Calculated properties

Q: What does DFT-r2SCAN give for Th at the coincidence interface of Ir(111) with N-terminated WC-type TaN(0001) (most stable site, one solute atom per 1.02 nm², matched at 16:13 surface cells, rotated by 13.9°, TaN strained by 2.7% and 2.7%) (remark: an idealized interface, with no sites tried inside the TaN)?
A: The nearest N neighbor distance of the Th solute is 2.24 Å, the nearest Ir neighbor distance of the Th solute is 2.76 Å, the nearest Ta neighbor distance of the Th solute is 3.07 Å, the net Bader charge of the Th solute is 2.19 e and the V_Voronoi of the Th solute is 18.9 Å^3.